A dilute Ta solute in Ti35Ta in P-6m2 was studied in r²SCAN, where its impurity solution enthalpy equals 0.34 eV, its dopant solution energy at the solubility limit equals 0.34 eV, its solute misfit volume ΔV equals 1.0 Å^3 and its vacancy–solute binding energy E_b equals 0.06 eV.